We ran r2SCAN with HSE06 band edges on a N-for-O substitution (NO) in scheelite-type CaSeO4 (remark: further charges may be stable) and found that its number of singly occupied orbitals in the +3 charge state is 0.00, its number of singly occupied orbitals in the +2 charge state is 1, its number of singly occupied orbitals in the +1 charge state is 0.00, its number of singly occupied orbitals in the 0 charge state is 1 and its number of singly occupied orbitals in the -1 charge state is 0.00.
We ran r2SCAN+rVV10 with HSE06 band edges on substitutional As (AsTe) in t-Te (in the growth that favours it most) and found that its E_f(q = 0, E_F = E_VBM) is 0.56 eV and its E_f(q = -1, E_F = E_VBM) is 0.56 eV.
We ran HSE06 on ScIn(BO3)2(10-17) surface [R-3] (terminated by half a layer of InO2 over BO, from the bulk band edges) and found that its EA is 2.34 eV.
When sulvanite-type Cu3VTe4(111) surface (terminated by 3 Cu over 4 Te, from the bulk band edges) is calculated with r2SCAN+rVV10, the VBM depth below vacuum is 5.52 eV.
When Sb on Te's site in TiGeTe6 [C2/m] (site 4i at 0.09 0 0.12, in the growth that favours it most) is calculated with r2SCAN+rVV10 with HSE06 band edges (remark: further charges may be stable), the formation energy with the Fermi level at midgap is 0.45 eV.
We ran r2SCAN+rVV10 on RbNaS(101) surface [P4/nmm] (terminated by Rb over Na) and found that its γ_surf is 0.41 J/m².
When C4H4CdN4O6(001) surface [P21/c] (terminated by O (out of CHO) over O, N (out of HN), O (out of HO) and O, from the bulk band edges) is calculated with r2SCAN+rVV10, the EA is 5.46 eV.
We ran r2SCAN on Sc2Zn3(021) surface [Cmcm] (terminated by Zn over Sc) and found that its direction-averaged surface stress (tensile positive) is 0.9 N/m.
When a Co-for-Ge substitution (CoGe) in K3Ge(OH)S3·H2O [P-1] is calculated with r2SCAN with HSE06 band edges, the (0/+1) thermodynamic transition level above the valence band edge is 0.68 eV, the (0/+1) thermodynamic transition level below the conduction band edge is 3.60 eV, the (-1/0) thermodynamic transition level above the valence band edge is 1.81 eV, the (-1/0) thermodynamic transition level below the conduction band edge is 2.46 eV, the (-2/-1) thermodynamic transition level above the valence band edge is 3.13 eV and the (-2/-1) thermodynamic transition level below the conduction band edge is 1.15 eV.
We ran r2SCAN+rVV10 with HSE06 band edges on a vanadium-for-Sb substitution in BiSb3Te6 [R-3m] and found that its number of singly occupied orbitals in the 0 charge state is 2 and its number of singly occupied orbitals in the -1 charge state is 3.
We ran HSE06 on a Mg–S defect pair (MgGa–SO) in monoclinic Ga2O3 (remark: Mg_Ga–S_O(+5) has rearranged away from the named sites; Mg_Ga–S_O(+5) may not be converged) and found that its metastable (+4/+5) thermodynamic transition level above the valence band edge is 2.40 eV and its metastable (+4/+5) thermodynamic transition level below the conduction band edge is 1.78 eV.
We ran HSE06 on a vacancy of O next to interstitial H in rutile SnO2 [P42/mnm] (remark: the atom fills the vacancy) and found that its (+1/+3) thermodynamic transition level above the valence band edge is 1.84 eV and its (+1/+3) thermodynamic transition level below the conduction band edge is 1.00 eV.